Computed values

Formula & Space group & System & Theory & Volume [Å³/atom] \\
\hline
In4SSe5 & C2/m & - & r2SCAN & 25.7 \\
Zn5S2Se2Te & R3m & (10-10) in-plane biaxial strain of -1.5% & Stillinger-Weber (force field) & 22.6 \\